Simulation summary

formula	symmetry	experiment	method	result
orthorhombic Hg5Rh12Sc9	Cmmm, #65	-	r2SCAN meta-GGA	crystallographic density Dx 9.86 g cm⁻³; energy relative to the most stable decomposition products 48 meV atom⁻¹; E_coh 4.75 eV/atom; density of states at the Fermi level 0.32 per eV per atom
orthorhombic LiP3	Pmn21, #31	-	r2SCAN+rVV10	crystallographic density Dx 2.15 g cm⁻³; energy relative to the most stable decomposition products 70 meV atom⁻¹; E_coh 3.36 eV/atom
orthorhombic TaTi2C3	Cmmm, #65	-	r2SCAN meta-GGA	crystallographic density Dx 8.25 g cm⁻³; energy relative to the most stable decomposition products -2 meV atom⁻¹; E_coh 7.64 eV/atom; density of states at the Fermi level 0.25 per eV per atom
orthorhombic NiLa3	Pnma, #62	-	r2SCAN meta-GGA	crystallographic density Dx 6.47 g cm⁻³; energy relative to the most stable decomposition products 0 meV atom⁻¹; E_coh 4.28 eV/atom; density of states at the Fermi level 1.08 per eV per atom
CuZnSc2AlO6	P2/m	-	r2SCAN meta-GGA	crystallographic density Dx 4.49 g cm⁻³; energy relative to the most stable decomposition products 37 meV atom⁻¹; E_coh 5.95 eV/atom
hexagonal Bi3PtPd4Sb	P63/mmc, #194	-	r2SCAN+rVV10	crystallographic density Dx 11.98 g cm⁻³; energy relative to the most stable decomposition products 136 meV atom⁻¹; E_coh 4.04 eV/atom; density of states at the Fermi level 0.46 per eV per atom
CsPaSb2	P-3m1	-	r2SCAN+rVV10	crystallographic density Dx 6.32 g cm⁻³; energy relative to the most stable decomposition products 76 meV atom⁻¹; E_coh 3.87 eV/atom
wurtzite zinc(II) oxide	P63mc, #186	density 5.68 g/cm³ (zincite, from specific gravity), cohesive energy 174 kcal/mol, or 3.77 eV per atom (four-coordinate structure)	r2SCAN meta-GGA	crystallographic density Dx 5.72 g cm⁻³; energy relative to the most stable decomposition products -971 meV atom⁻¹; E_coh 3.79 eV/atom
SrCu16Be7Si8Te32	P-42m	-	HSEsol	crystallographic density Dx 5.65 g cm⁻³; energy relative to the most stable decomposition products 38 meV atom⁻¹
tetragonal Pd21Rh3Y8	P4mm, #99	-	r2SCAN meta-GGA	crystallographic density Dx 9.91 g cm⁻³; energy relative to the most stable decomposition products 18 meV atom⁻¹; E_coh 5.06 eV/atom; density of states at the Fermi level 0.39 per eV per atom
trigonal AlBe2CuO4	P-3m1, #164	-	r2SCAN+U	crystallographic density Dx 4.31 g cm⁻³; energy relative to the most stable decomposition products 2 meV atom⁻¹
holmium orthoaluminate perovskite	-	-	r2SCAN meta-GGA	crystallographic density Dx 7.92 g cm⁻³; energy relative to the most stable decomposition products -6 meV atom⁻¹